Calculated properties

hybrid DFT (HSE06) predicts that B on Si's site next to interstitial O in 4H-SiC (P63mc) (remark: B_Si–O_i(+1) can rearrange into a lower defect; B_Si–O_i can rearrange into a lower defect) has an E_b (> 0 is attractive) for Fermi energy at the valence band edge of 2.27 eV.
PBE0 gives a N–Ta defect pair (N_O–Ta_Hf) in m-hafnia an E_b (> 0 is attractive) for N_O^{••} + Ta_Hf^{•} ⇌ (N_O–Ta_Hf)^{•••} of -0.31 eV, an E_b (> 0 is attractive) for N_O′ + Ta_Hf^{•} ⇌ (N_O–Ta_Hf)^{×} of 0.61 eV, an E_b (> 0 is attractive) for N_O′ + Ta_Hf^{×} ⇌ (N_O–Ta_Hf)′ of 0.13 eV and an E_b (> 0 is attractive) for N_O′ + Ta_Hf′ ⇌ (N_O–Ta_Hf)′′ of -0.21 eV.